Calculated properties

Crystal & Case & Functional & Distance between the newly bonded Ru and Si atoms in the first product [Å] & BO_Mayer(Ru–Si) of the new bond in product 1 & Hirshfeld partial charge on the Ru atom of the first product [e] \\
\hline
gas-phase reaction Ru(C2H5)Cp(CO)2 + Si(OH)3(Si(OH)3) → Ru(Si(OH)3)(C2H5)(CO)2 + Si(OH)3(cyclo[CHCHCHCHCH]) & second reactant: a molecular model of an oxygen vacancy, which is an Si-Si bond; surface modeled: silica & ωB97X-V & 2.29 & 1.00 & 0.24 \\